Simulation summary

According to hybrid DFT (HSE06), RbK2(CO3)F [C2, monoclinic] has a calculated min. direct gap of 5.70 eV.